DFT results

crystal	symmetry	case	theory	remark	result
SiI3CH2CHCH2* dissociation into CH2CHCH2* and SiI3* on the Ni/Si-terminated NiSi(111) surface	-	-	harmonic transition-state theory on rev-vdW-DF2	this method missed its lab check on barriers	log10 of the forward rate constant in s⁻¹ at 200 °C 0.9; log10 of the forward rate constant in s⁻¹ at 300 °C 3.2; log10 of the forward rate constant in s⁻¹ at 400 °C 4.9; log10 of the reverse rate constant in s⁻¹ at 300 °C, per site at unit coverages -9.7; log10 γ at 300 °C, γ = reaction probability per gas-surface collision -0.6
gas-phase ion-pair formation e⁻ + CHCl=CHCl → CHClCCl⁺ + H⁻ + e⁻	-	parent molecule: (Z)-1,2-dichloroethylene	B2GP-PLYP-D3(BJ)//ωB97X-D3(BJ)	not checked against measurements	thermodynamic threshold energy at 0 K 12.71 eV
wurtzite aluminum nitride	P63mc	substitutional Si on the N site, charge +2, spin 3/2, about C3v symmetry, nucleus: Al with 3 N at 1.84 Å and 1 Si at 2.39 Å, 2.39 Å from the atom with the most spin, mean of 3 alike	r2SCAN on HSE06 geometries	the isotropic part lacks core polarization	isotropic hyperfine parameter a for ²⁷Al 17.1 MHz; axial part b of the aluminum-27 hyperfine interaction (A∥ = A_iso + 2b) 6.47 MHz
gas-phase dissociative ionization e⁻ + InMe(OH)2 → In(OH)2⁺ + CH3 + 2 e⁻	-	-	r2SCAN-D4//ωB97X-D3(BJ)	not checked against measurements	thermodynamic threshold energy at 0 K 10.14 eV
monoclinic hafnia	P21/c	substitutional Sn on the Hf site, charge state 0, defect concentration 1×10²⁰ cm⁻³, T = 300 K, within the RTA	HSE06 (partly with r2SCAN force constants) + T-matrix and Boltzmann transport	the same calculation in r2SCAN missed its lab check; the host's anharmonic force constants fit less well than usual	phonon frequency at 50% cumulative lattice thermal conductivity 2.3 THz; phonon MFP Λ at κ_cum/κL = 50% 39 nm
intralayer Ni interstitial in free-standing monolayer 2H-MoSe2	-	-	rev-vdW-DF2	-	stable charge state at midgap Fermi level 0.00 e
SiI2CH3* → CH3* + SiI2* on Si-terminated NbSi2(10-12)	-	-	optB88-vdW//rev-vdW-DF2	not checked against measurements; the surface itself rearranges	reaction energy for separately adsorbed reactants and products 0.03 eV
surface reaction CCHCH2CCCH2CH2CO(ads) + O(ads) → CCHCHCCCH2CH2CO(ads) + OH(ads) on Ru(0001)	-	-	RPBE//rev-vdW-DF2	not checked against measurements	reaction energy for separately adsorbed reactants and products 0.58 eV
amorphous In-Ga-Zn oxide (In:Ga:Zn = 1:1:4)	-	O atom (bonded to 1 In, 1 Ga and 2 Zn; 2.67 Å from the defect) at interstitial H (charge +1; as a hydroxyl; nearest metals Zn at 2.3 Å, Zn at 2.4 Å, Zn at 2.4 Å, In at 2.5 Å and Zn at 2.6 Å)	r2SCAN	not checked against measurements; a learned potential made the glass; includes a lasting rearrangement of the glass; without the cell's charged background, about 0.2 eV higher per unit of positive charge; with the core hole its sign may differ	initial-state ΔBE(O 1s) vs. the O mean in the defect-free film 0.28 eV; initial-state O 1s core-level shift (CLS) from the same atom's binding energy in the pristine structure 0.18 eV
unsupported 6-cation-layer (001) slab cleaved from ferroelectric o-HfO2 (Pca21)	-	polarization along c, 1×2 surface cell, positive and negative polar surfaces bearing 2 OH⁻ and 2 H⁺ respectively, La-doped (2 on Hf sites, with 1 O vacancy, per 52 Å² cell), dopants in the surface cation layer on the positive side	PBEsol on r2SCAN+rVV10 geometries	not checked against measurements	dopant solution energy (source: hexagonal La2O3, sink: monoclinic HfO2) -0.759 eV per La
Y_Hf + V_O complex at the (010)-plane 180° domain wall in Pca2₁ orthorhombic Hf0.5Zr0.5O2	-	with the tetragonal pattern reversed and the polar layers in register, which is locally Pbca, cations ordered in planes that alternate along c, charge +1, defect at (0, 0, 0) and (-0.25, -0.25, -0.25) of the non-polar parent's cell, 3-fold O site, one defect per 53 Å² of wall	PBEsol on r2SCAN+rVV10 geometries	not checked against measurements; uncorrected for its images' field, which can attract the wall	binding energy between defect and domain wall, Eb > 0 for attraction -0.012 eV; unsigned energy difference of the defect between the two domains 0.642 eV
4H-silicon carbide	-	interstitial H atom adjacent to an interstitial O atom, 4H polytype, charge +1, Cs symmetry, local vibrational mode: the 2nd highest of 7, a bend or wag of H across its bond to C	r2SCAN	-	fraction of the mode's kinetic energy localized on the defect's H atom 0.92; fraction of the mode's kinetic energy localized on the defect's O atom 0.05; fraction of the mode's kinetic energy on a C atom 1.09 Å from the defect's H atom 0.03; angle between the c axis and the displacement of the defect H atom 53 °